Simulation summary

Compound & Symmetry & Case & Functional & Remark & Result \\
\hline
rearranged form of amorphous Al2O3 with F & - & recoil ejection of AlF2 from the surface, kick along the outward normal to the group AlF2 as a whole with ligands that it shared with its neighbours, which has 4 Al-O and 2 F-Al bonds to the surface and whose Al lies 2.99 Å below the highest atom, 1.11 nm² cell at 0 K & r²SCAN & a learned potential made the glass & mean Al-O bond length between it and the substrate before the kick 1.92 Å; mean F-Al bond length between it and the substrate before the kick 1.83 Å; mean Al-F bond length within the group before the kick 1.88 Å; total Bader charge of the group before recoil 0.77 e; QTAIM charge of the kicked Al atom prior to the kick 2.53 e; average net atomic charge (Bader) per Al atom bonded to it before the recoil is applied 2.50 e \\
chlorine diffusion along the CSL heterointerface of Rh(111) and O-terminated low-quartz SiO$_{2}$(0001) & - & matched at 13:4 surface cells, rotated by 13.9°, SiO2 strained by -1.5% and -1.5% & RPBE & the same calculation in r2SCAN missed its lab check; an idealized interface; may depend on the cell's width; metastable, as the host can rebuild around the defect & segregation energy referenced to the solute's lowest-energy site in bulk Rh (negative values favor segregation) -3.30 eV \\
IGZO & P2/m, no. 10 & antisite Zn on the Ga sublattice paired with an O vacancy, Ga and Zn ordered in rows, charge 0, spin 1/2, on the O site with 2 Ga and 2 Zn at a mean 1.99 Å, about Cs symmetry, nucleus: In with 6 O at 2.15 to 2.21 Å, 3.57 Å from the atom with the most spin, mean of 2 alike & DD-PBE0 on HSE06 geometries & this charge is never the stable one; the isotropic part lacks core polarization & isotropic hyperfine coupling constant a$_{iso}$ for ¹¹⁵In 58.5 MHz; b(¹¹⁵In) (A∥ = a + 2b) 1.02 MHz \\
pristine Cu(100) & - & surface Cu atom (bonded to 8 Cu, and to N of the adsorbate; 0.1 Å above the adsorbate-free surface's top heavy atom; one of 4 alike) beside intact adsorbed NO, coverage 0.99 per nm² & RPBE ΔSCF on r2SCAN+rVV10 geometries & - & Cu 2p3/2 core-level binding energy (CLBE, Fermi-level reference, aligned to one measured peak) 932.67 eV; copper 2p3/2 core-electron binding energy shift (ΔCEBE) from the same level in the substrate -0.14 eV \\
interstitial oxygen impurity just beneath the (10$\bar{1}$1) face of ruthenium & - & the most weakly bound atom of an adsorbed layer of 10.6 O atoms/nm² (7 per cell), with the others left on the surface, most stable site 2.15 to 4.3 Å deep & RPBE on rescaled rev-vdW-DF2 geometries & the same calculation in rev-vdW-DF2 missed its lab check on pure metals & ΔE relative to on-surface O 2.75 eV \\
luzonite Ga3AlAs4 & P-43m & interstitial Fe, an ordered alloy, with the pure elements as reservoirs & r2SCAN with HSE06 band edges & a lower state may be missing; not checked against measurements & formation energy for E$_{F}$ in the middle of the band gap 2.36 eV; most stable charge state with the Fermi level at midgap 1 e \\
HfO$_{2}$($\bar{1}$11) (monoclinic, hydroxylated, 2.3 terminal OH nm⁻² + 2.3 bridging OH nm⁻²) & - & adsorbed product of the step Ni(CO)4 → Ni(CO)3* + CO, coverage 0.76 per nm² & r2SCAN on r2SCAN+rVV10 geometries & the product may have lower forms & vacuum-level shift upon adsorption (vs. the adsorbate-free surface) 0.30 eV \\
clean Ge(100)-p(2×2) with buckled dimers & - & Cl atom (in Cl3Si; bonded to Si; one of 3 alike) of the adsorbed product of the step SiCl3* → SiCl2* + Cl* (earlier: Si2Cl6 dissociates at its bond to SiCl3; SiCl3 = trichlorosilyl), coverage 0.78 per nm² & PBEsol ΔSCF on r2SCAN+rVV10 geometries & not checked against measurements; the product may have lower forms & Cl 2p3/2 binding energy shift relative to Cl bonded to Si in gas-phase Si$_{2}$Cl$_{6}$ -2.11 eV \\
(0001) surface of LaF$_{3}$ & - & ligand transfer F* + B(OCH3)3 → OCH3* + BF(OCH3)2, which hands OCH3 to a top La atom (originally bonded to 9 F), 1.33 nm² cell & RPBE//r2SCAN+rVV10 & r2SCAN+rVV10 missed its lab check on barriers; a higher saddle may lie on the way; a lower path may exist; other bonds change too; the saddle covers only a later part of the step & maximum energy climb along the path through desorption, from any state to a later one 1.39 eV \\
the aqueous cleavage of the Ge-Ge bond of GeH2(GeH3)-GeH3 (a cluster model of germanium) by HF2⁻ & - & no further explicit waters, etchant at 1 mol/L, direct path with no adduct & ωB97M-V/C-PCM//B3LYP-D4 & this method missed its lab check; with so few waters the barrier may be far off; ωB97M-V's barriers for Ge and SiGe are far above those from measured etch rates & Gibbs energy of activation at 25 °C taken as the largest increase from the reactants or any preceding minimum 130.2 kJ/mol; lg(k/s⁻¹) per bond from Eyring theory at 25 °C and c(etchant) = 1 mol/L -10.0 \\
beta-silicon nitride & - & Na at an interstitial site, charge +1 & HSE & - & nearest-neighbor Na–N distance (6 N atoms) 2.48 Å \\
hexagonal gallium nitride & - & F incorporated on the N sublattice paired with Sc incorporated on the Ga sublattice, net spin 1 μB at charge +1 and 0 μB at charge 0 & DD-r2SCAN & one charge is never the lowest (negative U); it has rearranged away from the named sites; such values missed their lab check & vertical photoionisation energy for electron release from charge state 0 2.23 eV; vertical emission energy for radiative hole capture at charge state 0 1.46 eV; vertical optical ionization energy, hole to the valence band, initial charge state +1 3.68 eV \\
the transition state of the gas-phase ligand exchange MoHCp(CO)3 + SiH2Cl2 → MoCpCl(CO)3 + SiH3Cl & - & singlet path & ωB97X-D3(BJ) & - & absolute frequency of the imaginary mode 168 cm⁻¹; r_Mo–Si (extra reactant–reactant bond) 3.25 Å; Mo-Si MBO (additional reactant–reactant bond) 0.16; Hirshfeld charge of the first reactant fragment 0.42 e \\
amorphous oxide with a metal composition of In:Ga:Zn = 2:1:2 & - & O atom (bonded to 3 In and 1 Ga; 3.10 Å from the defect) at an O vacancy holding one H (charge +1; as H on metal; the missing O was bonded to 2 In and 1 Ga; nearest metals In at 2.0 Å, Ga at 2.0 Å, In at 2.1 Å, Ga at 3.2 Å and Zn at 3.6 Å) & r²SCAN & not checked against measurements; a learned potential made the glass; includes a lasting rearrangement of the glass; without the cell's charged background, about 0.2 eV higher per unit of positive charge; with the core hole its sign may differ & initial-state oxygen 1s core-electron binding energy minus its mean value in the film without defects 0.15 eV; initial-state chemical shift of the O 1s XPS binding energy from the same atom's defect-free value 0.10 eV \\
Nb$_{3}$B$_{4}$ & Immm, no. 71 & (101) top surface, current along [010], single crystal with fully diffuse surfaces & r2SCAN + a Boltzmann size-effect model & not checked against measurements; its bulk resistivity comes from a calculation that missed its lab check & line resistivity at 295 K (5 nm CD, aspect ratio 1) 35.4 μΩ·cm; line resistivity at 295 K (10 nm CD, aspect ratio 1) 22.6 μΩ·cm; line resistivity at 295 K (20 nm CD, aspect ratio 1) 16.1 μΩ·cm \\
beta-gallium oxide & - & C at an interstitial site, charge +1, spin 1/2, about C1 symmetry, nucleus: Ga with 6 O at 1.92 to 2.14 Å, 4.58 Å from the atom with the most spin & r2SCAN on HSE06 geometries & this charge is never the stable one & nuclear quadrupole coupling constant (NQCC) of gallium-69 12.7 MHz; spin-up minus spin-down electron count in the atom's Voronoi cell 0.005 electrons \\
a single H adatom on Nb(110) & - & - & GGA-PBEsol & the same calculation in r2SCAN+rVV10 missed its lab check on barriers & lowest-barrier direction's hop activation energy 0.291 eV \\
zinc blende gallium arsenide & F$\bar{4}$3m, no. 216 & Pt incorporated on the Ga sublattice, charge -2, spin 1/2, about Cs symmetry & r2SCAN on HSE06 geometries & - & spin population summed over all As atoms 0.44 electrons; spin population summed over all Ga atoms 0.16 electrons; spin population summed over all Pt atoms 0.40 electrons \\
ordered Mg$_{0.25}$Zn$_{0.75}$Se & P$\bar{4}$3m, no. 215 & Au incorporated on the Zn sublattice, an ordered alloy & DD-RSH-CAM & spin-orbit coupling matters here, and is left out; less sure for a partly filled d or f shell; a lower state may be missing; this method missed its lab check & (+1/0) defect level above the top of the valence band 0.42 eV; (+1/0) defect level below the bottom of the conduction band 2.95 eV; (0/−1) defect level above the top of the valence band 1.14 eV; (0/−1) defect level below the bottom of the conduction band 2.23 eV \\
4H-silicon carbide & - & Mg incorporated on the Si sublattice paired with Mg incorporated on the Si sublattice, 4H polytype, charge -1, spin 3/2, on the hexagonal site of Si and the quasi-cubic site of Si, about C1 symmetry, nucleus: Mg with 4 C at 2.05 to 2.15 Å, part of the defect, 2.09 Å from the atom with the most spin & r2SCAN on HSE06 geometries & - & ²⁵Mg NQCC -11.7 MHz; spin-up minus spin-down electron count in the atom's Voronoi cell 0.070 electrons \\
amorphous oxide of In and Ga in the atomic ratio 1:2 & - & O atom (bonded to 2 In and 1 Ga; 3.83 Å from the defect) at an O vacancy holding one H (charge -1; as H on metal; the missing O was bonded to 3 Ga; nearest metals Ga at 2.0 Å, Ga at 2.0 Å, Ga at 2.6 Å, In at 3.2 Å and Ga at 3.3 Å) & r²SCAN & such values missed their lab check; a learned potential made the glass; metals trap two of the electrons, and in HSE06 such forms are almost never as stable as charge +1 & C_Q(¹⁷O) 5.00 MHz; quadrupolar asymmetry parameter η$_{Q}$ 0.32 \\
hydroxylated hexagonal La2O3(0001), with 10.0 OH per nm² & - & surface O atom (bonded to 2 La, and to W of the adsorbate; 0.2 Å above the adsorbate-free surface's top heavy atom) beside the adsorbed product of the step O-H* + WF6 → O-WF5* + HF, coverage 0.83 per nm² & r2SCAN ΔSCF on r2SCAN+rVV10 geometries & its lab check passed, but had no case like this; one of several forms of this termination; the surface is metastable, as it has a lower form; the substrate's O line converged slowly; the product may have lower forms; a little less sure, as it converged slowly & oxygen 1s core-electron binding energy shift (ΔCEBE) from the same level in the substrate 1.83 eV; core-hole screening contribution to the O 1s BE shift relative to the substrate signal 0.43 eV \\
reaction Co(acac)3(g) + SiH4(g) → CoSi(s) + 9/2 C2H4(g) + 6 CO(g) + 7/2 H2(g) & - & acac: acetylacetonate & r2SCAN+rVV10//rev-vdW-DF2 & this method missed its lab check, putting depositions too far uphill & electronic energy change of the reaction, ΔE 11.31 eV; reaction Gibbs energy at 200 °C with all gaseous species at partial pressures of 1 bar 1.41 eV; reaction Gibbs energy at 300 °C with all gaseous species at partial pressures of 1 bar -0.40 eV; reaction Gibbs energy at 400 °C with all gaseous species at partial pressures of 1 bar -2.20 eV \\
bare Co(0001) & - & C atom (in C5H5Co; bonded to H, 2 C and Co; one of 5 alike) of the adsorbed product of the step Co(C5H5)(CO)* → Co(C5H5)* + CO* (earlier: CoCp(CO)2 dissociates at its bond to CO), coverage 1.19 per nm² & PBEsol ΔSCF on r2SCAN+rVV10 geometries & not checked against measurements; the product may have lower forms & core-level C 1s binding-energy shift (relative to C bonded to H, 2 C and Co in gaseous CoCp(CO)2, after adding the adsorbate-free surface's work function) -1.94 eV \\
(001) surface of SnF$_{4}$ & - & ligand transfer F* + BCl3 → Cl* + BFCl2, which hands Cl to a top Sn atom (originally bonded to 6 F; already with 2 Cl in place of as many F), 1.65 nm² cell & rev-vdW-DF2//r2SCAN+rVV10 & r2SCAN+rVV10 missed its lab check on barriers; includes a rearrangement after desorption & maximum energy climb along the path through desorption, from any state to a later one 0.46 eV \\
γ-InSe (R3m) with Cd on 6.25% of the In sites (1.1×10²¹ cm⁻³) & - & bulk layered crystal, periodic array of neutral dopants, site beside 3 Se and 1 In (in its layer's lower half, along z), at the undoped r2SCAN+rVV10 lattice, site symmetry 3m, no spin-orbit coupling & TASK on r2SCAN+rVV10 geometries & the same calculation in HSE06 missed its lab check; another form is close in energy, and other methods may prefer it & optical (conductivity) effective mass of holes in the c direction (undoped host, RBA, same carrier density) 0.356 m_e; optical effective mass perpendicular to the c axis of the undoped host in the rigid-band approximation at the same hole concentration 1.32 m_e \\
SiO$_{2}$(101) (α-cristobalite, 4.9 single silanols/nm²) & - & band of the O-H stretch of weakly hydrogen-bonded OH bonded to Si (the lower in wavenumber of 2 such; one mode per cell) at the reacting site before the step O-SiMe3* + AlMe3 → O-AlMe2* + SiMe4 (earlier: SiMe3(NMe2) binds at O-H and loses NMe2 as HNMe2), 1.6 nm² cell & rev-vdW-DF2 & - & avg. bond length (stretching bonds) 0.981 Å \\
outward diffusion of O at the Mo/Si-terminated tetragonal MoSi$_{2}$(110) surface & - & the most weakly bound atom of an adsorbed layer of 5.6 O atoms/nm² (3 per cell), with the others left on the surface, from its most stable site 2.15 to 4.3 Å deep to that up to 2.15 Å deep & r2SCAN+rVV10 + harmonic transition-state theory on rescaled rev-vdW-DF2 geometries and vibrations & not checked against measurements & rate constant at 200 °C expressed as log₁₀(k/s⁻¹) 4.6; rate constant at 300 °C expressed as log₁₀(k/s⁻¹) 6.1; rate constant at 400 °C expressed as log₁₀(k/s⁻¹) 7.2 \\
F-covered Si(110) with one adatom bound to each topmost Si & - & etch step (*Si)(*SiF)2SiF + HCl(g) → (*Si)(*SiF)SiClF + *SiHF (HCl breaking the Si-Si chain bond), 1.25 nm² cell & HSE06-D3(BJ)//r2SCAN+rVV10 with a CCSD(T) cluster correction & not checked against measurements & ΔE$_{ads}$ prior to reaction (< 0 when bound) -0.17 eV; reaction energy from separated reactants to product 0.23 eV \\
Ge3≡Ge• dangling bond near the HfO$_{2}$/Ge(001) interface & - & 0.6 Å into the Ge from interface 1, the upper (001) face of Ge against HfO2, total charge 0, reaction: Ge• + HCl → Ge-Cl + H & r2SCAN+rVV10 & one path at one site in one model; the released atom ends up bonded, not free; an end point may not be fully relaxed; the path dips below its start; not checked against measurements & reaction energy, ΔE 0.09 eV \\
unsupported 6-cation-layer (001) slab cleaved from ferroelectric o-ZrO$_{2}$ (Pca21) & - & polar axis c, 1×2 cell, with 2 × (OH⁻ added on the positive face and H⁺ added on the negative face), doped with 1 Be for Zr and 1 O vacancy per 53 Å² cell, dopants in the outermost cation layer at the polarization's negative face & PBEsol on r2SCAN+rVV10 geometries & not checked against measurements; sensitive to the arrangement of H & E$_{vac}$ offset change vs. undoped film (P+ face minus P− face) -0.30 eV \\
aqueous complexation of [Ti(H$_{2}$O)$_{6}$]³⁺ with the dianion C$_{6}$H$_{4}$O$_{2}$²⁻ yielding [Ti(C$_{6}$H$_{4}$O$_{2}$)(H$_{2}$O)$_{4}$]⁺ plus 2 H$_{2}$O & - & ligand, in any protonation state: catecholate & r2SCAN-D4/SMD//B3LYP-D4 with 12 explicit outer waters & the same calculation in ωB97M-V/SMD missed its lab check; the method's mean absolute error on like measurements is 2.9 log units & log10 of the complex formation constant at 25 °C 21.3 \\